First-principles data

InZnRh₂ (space group P4/mmm) by DFT-r2SCAN → E_f -0.50 eV per atom